DFT results

rocksalt LuTe | revTPSS | N(E) within ~0.2 eV of EF 0.539 states/eV per atom | mean Fermi velocity ⟨vF⟩ 8.346 10⁵ m/s